DFT results

RuTcB4 (space group Pmmn, no. 59), (012)-oriented surface | r²SCAN | surface energy per unit area 3.24 J/m²
In2Pb2S5 (space group C2/m, no. 12), (20-1)-oriented surface | r²SCAN | surface energy per unit area 0.24 J/m²
Sr2CdBi2 (space group Cmc21), (001) surface | r²SCAN+rVV10 (remark: may be polar) | surface energy per unit area 0.62 J/m²
In8AsO8 (space group Fm-3m), (111) surface | GGA-PBEsol | surface energy per unit area 0.41 J/m²